Simulation summary

1. Pb6HgTe7 (I4/mmm): r2SCAN meta-GGA ΔH_f -0.43 eV per atom
2. MgGa2SeSTe2 (P1): BEEF-vdW ΔH_f -0.68 eV per atom
3. CsRbLu2O4 (P-6m2): r2SCAN meta-GGA ΔH_f -2.91 eV per atom
4. LiCuIn2Te3Se (Cm): r2SCAN meta-GGA ΔH_f -0.62 eV per atom
5. Mg2NiCu (#123): r2SCAN meta-GGA ΔH_f -0.07 eV per atom
6. Ta2RhSi2 (#127): PET-OMat-S (machine-learned potential) (remark: doubtful: it relaxed to a cell whose proportions differ from the given one's by over 8%) ΔH_f -0.61 eV per atom
7. MnSn2 (#140): PET-OMat-S (machine-learned potential) ΔH_f -0.04 eV per atom [measured: formation enthalpy -27.4 kJ/mol, or -0.0947 eV/atom (tetragonal, 298 K)]
8. PbCd4SeTe4 (#139): PET-MAD-S 1.6 (machine-learned potential) ΔH_f -0.47 eV per atom